DFT results

SrTe₂F₁₀ [C2/c, no. 15], holes / HSE06 + spin-orbit coupling / Seebeck coefficient α for a doping density of 1e+18/cm³ at 900 K 818 μV K⁻¹ / Seebeck coefficient α for a doping density of 1e+19/cm³ at 900 K 620 μV K⁻¹ / Seebeck coefficient α for a doping density of 1e+20/cm³ at 900 K 421 μV K⁻¹ / Seebeck coefficient α for a doping density of 1e+21/cm³ at 900 K 223 μV K⁻¹